DFT results

When HfThI8 (space group I-4m2) is calculated with PBEsol, the mean clamped-ion dielectric constant is 6.909 and the mean long-wavelength refractive index is 2.629.

When CdZn3SnO6 (space group R3m) is calculated with r2SCAN+D3(BJ), the ΔH$_f$ is -1.51 eV atom⁻¹.

We ran PBE0 on monoclinic HfSn$_2$GeO$_8$ (space group C2/m, no. 12) (in the HfTi$_2$GeO$_8$ lattice) and found that its calculated minimum direct energy gap is 5.515 eV.

When triclinic Lu$_3$AuO$_6$ (space group P-1, no. 2) is calculated with WC (remark: doubtful), the orientationally averaged effective hole mass (harmonic average) is 1.669 m_0.